{"formula": "V3MoRu", "sg": "C2/m", "xc": "DFT (r2SCAN)", "quadrupole coupling size (Ru) [MHz]": 18.1, "highest NQR line (Ru) [MHz]": 5.43}
{"formula": "LiBaP", "sg": "P63/mmc, No. 194", "xc": "r²SCAN+rVV10", "quadrupole coupling size (Ba) [MHz]": 26.1, "highest NQR line (Ba) [MHz]": 13.1, "field gradient Vzz (P) [×10²¹ V/m²]": 0.52, "field gradient's asymmetry (P)": 0.00}
{"formula": "Ca(OH)2", "sg": "P-3m1", "xc": "r²SCAN+rVV10", "quadrupole coupling size (O) [MHz]": 7.90, "highest NQR line (O) [MHz]": 2.37, "field gradient Vzz (H) [×10²¹ V/m²]": 4.47, "field gradient's asymmetry (H)": 0.00, "quadrupole coupling size (H) [MHz]": 0.309, "highest NQR line (H) [MHz]": 0.232}
{"formula": "CaNi2P4", "sg": "I4/mmm", "xc": "DFT (r2SCAN)", "quadrupole coupling size (Ni) [MHz]": 7.09, "highest NQR line (Ni) [MHz]": 3.54, "field gradient Vzz (P) [×10²¹ V/m²]": 7.15, "field gradient's asymmetry (P)": 0.42}
{"formula": "ZnGa2TeO6", "sg": "C2/c", "xc": "DFT (r2SCAN)", "quadrupole coupling size (Ga) [MHz]": 18.2, "highest NQR line (Ga) [MHz]": 10.3, "field gradient Vzz (Te) [×10²¹ V/m²]": -34.1, "field gradient's asymmetry (Te)": 0.43}
{"formula": "ordered Cs1.5K0.5ZnH4", "sg": "P-3m1, No. 164", "xc": "DFT (r2SCAN)", "quadrupole coupling size (Zn) [MHz]": 8.63, "highest NQR line (Zn) [MHz]": 2.59}
{"formula": "MnPd14Sb", "sg": "P4/mmm, No. 123", "xc": "DFT (r2SCAN)", "quadrupole coupling size (Sb) [MHz]": 42.4, "highest NQR line (Sb) [MHz]": 12.7}
{"formula": "Ba3(BO3)2", "sg": "R-3c", "xc": "DFT (r2SCAN)", "quadrupole coupling size (B) [MHz]": 2.60, "highest NQR line (B) [MHz]": 1.30, "field gradient Vzz (O) [×10²¹ V/m²]": -5.54, "field gradient's asymmetry (O)": 0.79, "quadrupole coupling size (O) [MHz]": 3.43, "highest NQR line (O) [MHz]": 0.940}
{"formula": "Ca2MgGa7", "sg": "P-4m2", "xc": "DFT (r2SCAN)", "quadrupole coupling size (Mg) [MHz]": 6.44, "highest NQR line (Mg) [MHz]": 1.93}
{"formula": "CaPtGeSi", "sg": "Cmcm, No. 63", "xc": "DFT (r2SCAN)", "quadrupole coupling size (Ge) [MHz]": 25.9, "highest NQR line (Ge) [MHz]": 4.29, "field gradient Vzz (Si) [×10²¹ V/m²]": -2.59, "field gradient's asymmetry (Si)": 0.30}
{"formula": "HfPt5Ge", "sg": "P4/mmm, No. 123", "xc": "DFT (r2SCAN)", "quadrupole coupling size (Ge) [MHz]": 11.6, "highest NQR line (Ge) [MHz]": 1.93}
{"formula": "Cs3Ce3ThSe8", "sg": "R-3m, No. 166", "xc": "r²SCAN+rVV10", "quadrupole coupling size (Th) [MHz]": 937, "highest NQR line (Th) [MHz]": 281}
{"formula": "ScMgNi10", "sg": "Pmmm", "xc": "DFT (r2SCAN)", "quadrupole coupling size (Mg) [MHz]": 8.19, "highest NQR line (Mg) [MHz]": 2.46}
{"formula": "KCrTeO6", "sg": "P312, No. 149", "xc": "DFT (r2SCAN)", "quadrupole coupling size (O) [MHz]": 4.90, "highest NQR line (O) [MHz]": 1.39}
{"formula": "CsBaZnF6", "sg": "Imma, No. 74", "xc": "DFT (r2SCAN)", "quadrupole coupling size (Ba) [MHz]": 69.0, "highest NQR line (Ba) [MHz]": 34.6, "field gradient Vzz (Zn) [×10²¹ V/m²]": -8.23, "field gradient's asymmetry (Zn)": 0.04, "quadrupole coupling size (Zn) [MHz]": 24.3, "highest NQR line (Zn) [MHz]": 7.28}
{"formula": "C30H40Br2O2S2", "sg": "P-1", "xc": "r²SCAN+rVV10", "quadrupole coupling size (S) [MHz]": 27.0, "highest NQR line (S) [MHz]": 14.3, "field gradient Vzz (Br) [×10²¹ V/m²]": 73.9, "field gradient's asymmetry (Br)": 0.05, "quadrupole coupling size (Br) [MHz]": 551, "highest NQR line (Br) [MHz]": 276}